{"formula": "Rb3HgZn2F9", "sg": "P-3m1", "xc": "r2SCAN meta-GGA", "calculated band gap [eV]": 2.74}
{"formula": "TaNbGe", "sg": "Pnma", "xc": "r2SCAN meta-GGA", "elastic constant (C11) [GPa]": 335, "elastic constant (C12) [GPa]": 168, "elastic constant (C13) [GPa]": 102, "elastic constant (C22) [GPa]": 278, "elastic constant (C23) [GPa]": 134, "elastic constant (C33) [GPa]": 361}